Computed values

a-InGaZnO₄ (low density, 5.53 g/cc), O atom (bonded to 1 Ga and 3 Zn at 1.93 to 2.01 Å), no defects, quench #5
functional: LAK on r2SCAN geometries
remark: such values missed their lab check; a learned potential made the glass
oxygen-17 quadrupolar coupling C_Q: 2.06 MHz